## a free-standing (001) film of 6 cation layers cut from monoclinic (P21/c) ZrO2, 2×1 cell, bare, doped with 2 Lu for Zr and 1 O vacancy per 54 Å² cell, dopants in the second cation layer
r2SCAN+rVV10 results
remark: not checked against measurements; includes a move of the O vacancy to the surface
Lu doping energy relative to bixbyite Lu2O3 as reactant and monoclinic ZrO2 as product: 0.108 eV per Lu
ΔE_vac(doped) − ΔE_vac(undoped) with ΔE_vac taken as dopant-side face minus far face: -1.42 eV